| crystal | case | method | remark | log10(r_net / s⁻¹) per site at 150 °C, competing reactions neglected | log10(r_net / s⁻¹) per site at 250 °C, competing reactions neglected | log10(r_net / s⁻¹) per site at 350 °C, competing reactions neglected |
|---|---|---|---|---|---|---|
| OH-terminated monoclinic HfO2(-111) (2.3 terminal and 2.3 bridging OH nm⁻²) | reaction [C4H9S]* + HfCl4 → Cl* + [C4H9S]HfCl3 at a full inhibitor layer of butanethiol (bound by BuSH + OH* → C4H9S* + H2O; 3.8 per nm²), less one molecule per cell,, cell footprint 1.31 nm², gas pressure set to 10 Pa | transition-state theory on optB88-vdW//r2SCAN+rVV10 | not checked against measurements; no saddle was found; the adsorbed product is only the whole precursor, with a bridging ligand; the products lie above the transition state; with estimated vibrations | -8.5 | -2.9 | 0.6 |
| a-SiO2 with a surface OH coverage of 4.1 per nm² | reaction [C4H10O2Si]H* + Ru(EtCp)2 → [C4H10O2Si]Ru(EtCp)* + EtCpH (Ru(EtCp)2 = bis(ethylcyclopentadienyl)ruthenium) at a full inhibitor layer of butyltrihydroxysilane (bound by Si(nBu)(OH)3 + H* → SiC4H11O2* + H2O; 2.8 per nm²), cell footprint 1.45 nm², gas pressure set to 10 Pa | transition-state theory on r2SCAN+rVV10 | not checked against measurements; one patch of a glass that a learned potential made; the slab has a lower form; with estimated vibrations | -17.6 | -14.7 | -12.9 |